DFT results

Sr4Au3Sb (I4/mmm); mTASK; calculated band gap: 0.0 eV